First-principles data

formula; case; functional; remark; C_Q(⁶⁷Zn) [MHz]; electric-field-gradient (EFG) asymmetry η
amorphous In-Zn oxide (In:Zn = 2:1); "Zn atom (neighbours O at 1.99, 2.00 and 2.02 Å; H at 1.67 Å; nearest metal Zn at 3.02 Å; 1.67 Å from the defect) at interstitial H (charge -1; as H on metal; nearest metals Zn at 1.7 Å, In at 2.0 Å, Zn at 2.5 Å, In at 3.1 Å and In at 3.3 Å)"; r2SCAN; "such values missed their lab check; a learned potential made the glass; usually not the lowest form at this charge; includes a lasting rearrangement of the glass"; -15.6; 0.82